Computed values

crystal & symmetry & theory & result & experiment \\
\hline
hexagonal Ta6Ba3Si4O26 & #189 & DFT-r2SCAN & D_calc 6.15 g/cc; energy relative to the most stable decomposition products -29 meV/atom; cohesive energy 6.98 eV per atom & - \\
cubic Ti2N & #227 & DFT-r2SCAN & D_calc 4.92 g/cc; energy relative to the most stable decomposition products 90 meV/atom; cohesive energy 6.09 eV per atom; total DOS at the Fermi energy 0.76 per eV per atom & Ti2N (P42/mnm): density = 4.913 g/cm³ (X-ray density) \\